Formula, Symmetry, Case, Theory, Formation energy [eV/atom], observed
zinc gold gallium selenide (ZnAu3GaSe4), Pm, -, r2SCAN+rVV10, -0.33, -
Sn2OS3, P-3m1, -, r2SCAN+rVV10, -0.80, -
AgCuZnGeTe4, I-4, -, r2SCAN+rVV10, -0.18, -
Li3MgNiCrMo2O8, C222, -, r2SCAN+U, -2.13, -
Rb2SCl4, I4/mmm, -, r2SCAN+rVV10, -1.41, -
SrCuS2O6, P-1, -, DFT-r2SCAN, -1.80, -
zinc gallium oxide (ZnGa2O2), P21/c, -, DFT-r2SCAN, -1.38, -
Sn5C, Pc, -, DFT-r2SCAN, 0.07, -
Al2SiO5, Imm2, -, DFT-r2SCAN, -3.17, "Al2SiO5 (sillimanite, Pnma): formation enthalpy -2586.1 kJ/mol, or -3.3504 eV/atom (298.15 K)"
tantalum dinitride (TaN2), C2/m, treated as non-magnetic, DFT-r2SCAN, -1.02, -
La3ScGe3, R3c, -, DFT-r2SCAN, -0.90, -
Ni3Fe2GeO11, R3m, -, r2SCAN+U, -1.12, -
GeTaO4, P21/m, -, DFT-r2SCAN, -2.40, -
FeAgAl2, P4/nmm, -, DFT-r2SCAN, -0.19, -
MnFeO2(OH), Pnma, -, r2SCAN+U+rVV10, -1.64, -
Ti4VCo2B12, Immm, -, DFT-r2SCAN, -0.86, -
ZnGaPO, P2, -, r2SCAN+rVV10, -0.94, -
α-AgCuPO4, -, -, r2SCAN+rVV10, -1.51, -
yttrium manganese carbide (YMn4C3), Pm, -, DFT-r2SCAN, -0.10, -
Mn-Pd compound MnPd8, P-1, -, DFT-r2SCAN, -0.17, -
cesium tin germanide (Cs4SnGe8), Cm, -, DFT-r2SCAN, -0.22, -
TiMn2Rh, P4/nmm, -, DFT-r2SCAN, -0.38, -
hafnium ruthenium tantalum oxide (HfRuTaO7), P21/c, -, r2SCAN+rVV10, -2.59, -
calcium ruthenium oxide (CaRu2O5), C2/c, -, DFT-r2SCAN, -1.66, -